| Formula | Case | Method | Remark | Result |
|---|---|---|---|---|
| TiN(001)/monoclinic HfO₂(010)/TiN(001) capacitor with excess oxygen (3.7 atoms/nm²) | Hf atom (bonded to 6 O at 1.99 to 2.21 Å; bonded to the added O; 3.1 Å into the monoclinic HfO2(010) from the electrode's outer plane) at interstitial O (1.7 Å into the monoclinic HfO2(010) from the electrode's outer plane) in a stack | PBEsol ΔSCF on r²SCAN geometries | atoms' shifts narrowly missed their lab check; one small model of the interface; includes a wider rearrangement of the stack; the oxide's binding energies are probably too high | EB^F(Hf 4f, solid) − EB^V(Hf 4f, HfF₄ gas) -8.71 eV |
| amorphous In-Ga-Zn oxide (In:Ga:Zn = 2:1:1) | In atom (neighbours O at 2.05, 2.07, 2.19, 2.19 and 2.35 Å; nearest metal In at 3.21 Å; 2.08 Å from the defect) at an O vacancy (charge +2; the missing O was bonded to 1 In and 2 Ga; nearest metals In at 2.1 Å, Ga at 2.6 Å, Ga at 2.7 Å, Zn at 3.2 Å and In at 3.3 Å) | LAK on r²SCAN geometries | such values missed their lab check, which had only other elements; a learned potential made the glass | ¹¹⁵In NMR quadrupolar coupling parameter C_Q -355 MHz; asymmetry ηQ of the quadrupole coupling tensor 0.86 |
| GaN with Si₃N₄ films on its polar faces | N vacancy (charge 0; spin moment 1 μB; 5.1 Å into the amorphous Si3N4 from the interface at the Ga face (0001) of GaN; nearest its centre are Si at 1.4 Å, Si at 2.0 Å and N at 2.6 Å) in a stack | PBEsol on HSE06 geometries | atoms' shifts narrowly missed their lab check; one small model of the interface; includes a wider rearrangement of the stack; atoms move off their sites | initial-state contribution to the defect-induced Si 2p binding-energy shift of an atom 1.4 Å from the defect's center -0.30 eV; initial-state contribution to the defect-induced Si 2p binding-energy shift of an atom 2.0 Å from the defect's center -0.91 eV; initial-state contribution to the defect-induced N 1s binding-energy shift of an atom 2.6 Å from the defect's center -0.30 eV; initial-state contribution to the defect-induced N 1s binding-energy shift of an atom 2.7 Å from the defect's center -1.47 eV; initial-state N 1s core-electron binding energy shift (ΔCEBE) induced by the defect on one atom lying 2.9 Å from its centre, the lower in value of 2 classes at that radius 0.36 eV; initial-state N 1s BE shift due to the defect for the atom with the higher of 2 distinct values 2.9 Å from its center 1.11 eV |
| bare Si(001)-2×1 surface | reaction SiH2Cl2(g) → SiHCl2* + H* (dissociative adsorption) at neighbouring atoms of two dimers in one row (bare Ge and bare Ge), 2.36 nm² slab cell | r²SCAN+rVV10 | - | difference in zero-point energy between the transition state and the adsorbed state -0.06 eV; ΔE_ZPE of the TS with respect to the separated reactants -0.05 eV; ZPE shift of the initial-state adsorption energy (before reaction) 0.01 eV |
| monoclinic HfO₂(001) sandwiched between TaN(001) electrodes | Hf atom (bonded to 4 O at 1.96 to 2.29 Å and 1 Ta at 3.16 Å; 3.0 Å into the monoclinic HfO2(001) from the electrode's outer plane) in a stack | PBEsol ΔSCF on r²SCAN geometries | atoms' shifts narrowly missed their lab check; one small model of the interface; the stack has a lower, rebuilt form; a final state screened by an electron from the metal, up to 1 eV under the poorly screened one; the oxide's binding energies are probably too high | EB^F(Hf 4f, solid) − EB^V(Hf 4f, HfF₄ gas) -8.45 eV |
| isolated system of one neutral chlorine atom and one neutral tungsten atom | energies in the center-of-mass system, classical scattering by the repulsive branch of the lowest state identified | scalar-relativistic PBE0 | not checked against measurements | diffusion cross section at 100 eV 4.13 Å²; diffusion cross section at 300 eV 2.57 Å²; diffusion cross section at 1000 eV 1.37 Å²; diffusion cross section at 3000 eV 0.704 Å² |
| zb-Al₀.₇₅Sc₀.₂₅N with 4.17% of the cation sites and 4.17% of the N sites left vacant for charge compensation | fully relaxed, single Al₃₄Sc₁₂N₄₆ SQS | r²SCAN+rVV10 | - | Sc effective coordination number 3.8; mean bond length around Sc 2.073 Å; Al effective coordination number 3.9; mean bond length around Al 1.897 Å; N effective coordination number 3.7; mean bond length around N 1.924 Å |
| amorphous In-Ga-Zn oxide (In:Ga:Zn = 1:4:1) | Ga atom (with a share of the trapped electrons; neighbours O at 1.96, 1.96 and 1.96 Å; nearest metal In at 2.67 Å; 1.53 Å from the defect) at an O vacancy holding one H (charge -1; as H on metal; the missing O was bonded to 1 In and 2 Ga; nearest metals Ga at 1.5 Å, In at 1.6 Å, Ga at 2.3 Å, Ga at 3.3 Å and Zn at 3.6 Å) | LAK ΔSCF on r²SCAN geometries | not checked against measurements; a learned potential made the glass; metals trap two of the electrons, and in HSE06 such forms are almost never as stable as charge +1; without the cell's charged background, about 0.2 eV higher per unit of positive charge | Ga 2p core-level binding energy shift relative to the Ga average in the defect-free film 0.18 eV |